Calculated properties

GGA-PBEsol run on PbPt6Si2 (P-62m), at the lattice parameters of Pt6GeSi2 finished: density of states N(E) averaged over approximately E_F ± 0.2 eV = 0.212 states/eV per atom
r²SCAN run on NiRuGe2 (P21), at 12 GPa finished: electronic density of states at the Fermi level N(E_F) = 0.128 states/eV per atom